formula & space group & method & mean nearest-neighbour (NN) distance of bromine for a coordination number of 3 [Å] & mean nearest-neighbour (NN) distance of iodine for a coordination number of 3 [Å] \\
\hline
monoclinic SnCdI$_2$Br$_2$ & #12 & rev-vdW-DF2 & 2.917 & 3.105 \\
monoclinic ordered NaO$_3$I$_{0.5}$Br$_{0.5}$ & #4 & PBEsol & 1.686 & 1.827 \\